Calculated properties

Formula  Space group  System  Functional  Remark  Result
aqueous cleavage of the Si-O bond of Si(CH3)-O at a corner of the cage Si4O6, whose other corners bear H (a cluster model of a low-k organosilicate) by HF  -  3 further explicit waters, etchant at 1 mol/L, associative path  ωB97M-V/SMD//B3LYP-D4  this method missed its lab check  complexation free energy at 25 °C (reactant complex minus separated reactants) 34.5 kJ/mol; Gibbs free energy difference ΔG at 25 °C of transition state 1 (Si-F formation accompanied by H transfer) with respect to the sum of the isolated reactants 58.6 kJ/mol; relative Gibbs energy of the intermediate adduct (25 °C, separated reactants taken as zero) 54.8 kJ/mol; free energy of the product complex with respect to the isolated reactants at 25 °C -46.5 kJ/mol
the reaction Ni(PF3)4* → Ni(PF3)3* + PF3* on Al/Ni-terminated NiAl(110)  -  -  optB88-vdW//rev-vdW-DF2  the same calculation in rev-vdW-DF2 missed its lab check  activation energy from the adsorbed reactant 1.20 eV; apparent activation energy relative to the gas-phase reactant 0.57 eV
orthorhombic LaPdSn2  Cmcm  r2SCAN structure, axes a < c < b  PBEsol  -  product of bulk resistivity and electron mean free path for current along a, with constant mean free path 16.4 ×10⁻¹⁶ Ω m²; product of bulk resistivity and electron mean free path for current along b, with constant mean free path 30.9 ×10⁻¹⁶ Ω m²; resistivity–mean free path product for transport along c, constant-λ approximation 15.0 ×10⁻¹⁶ Ω m²; constant-mean-free-path ρλ (harmonic mean over the three principal axes) 18.8 ×10⁻¹⁶ Ω m²
the first intermediate in the aqueous oxidation of the Si-Ge bond of SiH(OH)2-GeH3 (a cluster model of SiGe) by H2O2  -  3 further explicit waters, etchant at 1 mol/L, multistep oxidation; at this point: adduct  B3LYP-D4/C-PCM  -  interatomic distance r(Si-Ge) for the bond to the departing group 2.422 Å
one Li atom on free-standing single-layer h-BN with a tetravacancy (one N and its three neighbours) having 6 H-terminated rim atoms, one H each  -  at the transition state for passing through  r²SCAN+rVV10  -  atom–sheet distance, measured from the sheet's mid-plane 0.01 Å; Bader charge on the Li atom 0.52 e; Hirshfeld magnetic moment of Li 0.33 μB; total magnetisation 1 μB; shortest lithium–nitrogen distance 2.00 Å; sheet deformation energy 0.66 eV
the Al adatom on Al-terminated P21/m AuAl(001)  -  ideal cut, lowest-energy termination, cell with β = 92°  RPBE + transition-state theory with r²SCAN vibrations  the same calculation in r2SCAN missed its lab check on pure metals' adatoms; its lowest form is Al on Au's site plus Au adatom; this ideal face wouldn't be stable in equilibrium  base-10 logarithm of the defect diffusion coefficient (cm²/s) parallel to [010] at 300 °C -5.5
dehydrated amorphous SiO2 with strained, exposed Si sites and 1.4 free OH/nm²  -  C atom (bonded to 2 H, C and Ru) of intact adsorbed (2,4-dimethylpentadienyl)(ethylcyclopentadienyl)ruthenium, coverage 0.69 per nm²  r²SCAN+rVV10  one small patch, and a learned potential made the glass; the surface is metastable, as it has a lower form  minimum C–H bond length 1.08 Å; maximum C–H bond length 1.09 Å; length of the C–C bond 1.41 Å; interatomic distance between bonded C and Ru atoms 2.21 Å; Δz above the uppermost heavy atom of the adsorbate-free surface 1.2 Å
amorphous InGaZnO_x (In/Ga/Zn molar ratio 5/1/6)  -  O atom (neighbours Ga at 1.97 Å (which has 5 O), Zn at 2.06 Å (5 O), In at 2.11 Å (5 O), In at 2.24 Å (6 O); 2.59 Å from the defect) at an O vacancy (charge 0; the missing O was bonded to 3 In and 1 Zn; nearest metals In at 1.5 Å, Zn at 1.8 Å, In at 2.3 Å, In at 2.9 Å and Zn at 3.3 Å)  LAK with a full core hole on r²SCAN geometries  such values missed their lab check; a learned potential made the glass  shift in the O K-edge absorption threshold with respect to the same atom without the defect -0.50 eV; O K-edge absorption centroid shift relative to the same atom without the defect -0.16 eV
Au_Mo point defect in suspended monolayer 2H-MoTe2  -  -  HSE06  not checked against measurements  formation energy in the neutral charge state with chemical potentials from fcc Au and bcc Mo 3.50 eV
wurtzite GaN doped with 4.17% B on the cation sites  -  (0001) film at -2% biaxial strain, one quasi-random Ga46B2N48 cell  r²SCAN+rVV10  not checked against measurements  longitudinal bulk acoustic wave velocity along the c axis, open circuit 8.54 km s⁻¹
reaction TaNBr* + H* → TaN* + HBr* on N-terminated ε-TaN(10-11)  -  -  RPBE//rev-vdW-DF2  this method puts whole depositions too far uphill  energy of reaction with all species adsorbed separately 2.88 eV
4H-SiC  P63mc  Fe_{i}, net spin 2 μB at charge +2 and 3 μB at charge +1, in a metastable form at charge +2  r²SCAN + one-dimensional multiphonon theory with HSE06 coupling  a lower electronic state was found; such values missed their lab check badly, and real capture can be far faster  direct non-radiative multiphonon capture cross-section for holes at 300 K, defect initially in charge state +1 1e-18 cm²
the reaction CHNH2* → CNH2* + H* on N/Ti-terminated TiN(100)  -  -  harmonic transition-state theory on RPBE//rev-vdW-DF2  -  log₁₀ of the forward rate constant kf (s⁻¹) at 200 °C 0.5; log₁₀ of the forward rate constant kf (s⁻¹) at 300 °C 2.8; log₁₀ of the forward rate constant kf (s⁻¹) at 400 °C 4.5; log₁₀(k_−1/s⁻¹), reverse step, per site with θ = 1 for each reacting adsorbate, T = 300 °C 10.8
beta-Si3N4  P63/m  Pt_{Si}, charge -3, spin 1/2, about C1 symmetry, nucleus: Pt with 4 N at 2.00 to 2.28 Å and 1 Si at 2.30 Å, part of the defect and with the most spin  HSE06  transition-metal guests' couplings missed their lab check; the orbital term is left out, and may be large  anisotropic ¹⁹⁵Pt hyperfine coupling constant b (A∥ = a + 2b) 257 MHz
antiparallel bilayer of GaS midway between AbbA BaaB and AbbA CbbC stacking  -  sites lettered from the bottom, anions in capitals  LDA  not checked against measurements  energy relative to AbbA BaaB stacking 14.08 meV per unit cell; distance from the top atomic plane of the lower layer to the bottom atomic plane of the upper layer 3.158 Å
the gas-phase dissociative ionization e⁻ + SnEtCl2 → SnEtCl⁺ + Cl + 2 e⁻  -  -  ωB97M-V//ωB97X-D3(BJ)  not checked against measurements  thermochemical onset at 0 K 10.75 eV